First-principles data

| Crystal | System | Theory | Remark | U_eff [eV] |
|---|---|---|---|---|
| O-site N dopant in a-InGaZnO4 | on the oxygen site formerly bound to gallium at 1.86 Å, indium at 2.17 Å and zinc at 2.18 and 2.19 Å | DD-PBE0 | a learned potential made the glass; not checked against measurements, and a related check on crystals missed; a single hole may be bound too weakly; one site in one model | -0.21 |